DFT results

compound	space group	functional	result
GdLiO2	R-3m	PBEsol	density 5.272 g cm⁻³; mean nearest-neighbour (NN) spacing 1.909 Å; a-axis lattice constant 3.519 Å; c-axis lattice parameter 17.29 Å; average of the 2 shortest interatomic distances from the Li site 1.774 Å
CGaV2	R-3m	PBEsol	ρ × λ (directional average) 11.76 10⁻¹⁶ Ω m²; basal-plane resistivity scaling figure of merit (ρ_0λ) 11.86 10⁻¹⁶ Ω m²; c-axis resistivity–mean free path product 11.55 10⁻¹⁶ Ω m²; Poisson's ratio from the Hill-averaged bulk and shear moduli 0.273; isotropic aggregate V_P 6.928 km s⁻¹; transverse sound velocity v_t of the polycrystalline aggregate 3.871 km s⁻¹